Computed values

rock-salt LiI by HSE06+D3 → maximum phonon frequency at Γ with the non-analytical term correction 304 cm^-1, ωLO(q → 0) 304 cm^-1
triclinic Ba2Mn2TiSi2O9(PO4) [P-1] by r2SCAN+U shifted to the HSE06 gap → α_dir(589 nm) 7.5 per μm